Computed values

When the C_N defect in tungsten hexaazide (P-3) is calculated with r²SCAN+rVV10, against HSE06's band edges, the defect's deepest level, from the nearer band edge is 1.27 eV, the defect's donor level, below the conduction-band bottom is 1.47 eV and the dopant acceptor level above the valence-band top is 1.45 eV. We ran a hydrogen-like model (on r²SCAN+rVV10's band mass) on Mg on In's site in In7AlAs8 (F-43m) (remark: a hydrogen-like estimate) and found that its defect's deepest level, from the nearer band edge is 0.04 eV and its Mg's acceptor level above the valence-band top is 0.04 eV. When interstitial H in SrSCl (Immm) is calculated with r²SCAN+rVV10, against HSE06's band edges, the defect's deepest level, from the nearer band edge is 1.43 eV, the defect's donor level, below the conduction-band bottom is 1.78 eV, the defect's acceptor level, above the valence-band top is 1.69 eV and the formation energy of interstitial H⁺ at the valence-band top is 0.41 eV. When the As_Se defect in Cu2MgSiSe3S (Cm) is calculated with r²SCAN, against HSE06's band edges, the defect's deepest level, from the nearer band edge is 0.73 eV and the dopant acceptor level above the valence-band top is 0.73 eV. When Sb on Te's site in Hg2SiTe4 (I-4) is calculated with r²SCAN+rVV10, against HSE06's band edges, the defect's deepest level, from the nearer band edge is 0.30 eV, the defect's donor level, below the conduction-band bottom is 0.97 eV and the defect's acceptor level, above the valence-band top is 0.30 eV. When the Ge_As defect in tetraarsenic triselenide (Pnma) is calculated with r²SCAN+rVV10, against HSE06's band edges, the defect's deepest level, from the nearer band edge is 0.34 eV and the dopant acceptor level above the valence-band top is 0.34 eV. We ran r²SCAN+rVV10, against HSE06's band edges on the Ge_N defect in tristrontium dinitride (Ia-3) and found that its defect's deepest level, from the nearer band edge is 0.55 eV, its Ge's donor level below the conduction-band bottom is 0.55 eV and its height of Ge's acceptor level above the valence-band top is 1.22 eV. We ran r²SCAN+rVV10, against HSE06's band edges on the Fe_i defect in W2NCl9 (P21/c) and found that its defect's deepest level, from the nearer band edge is 0.88 eV.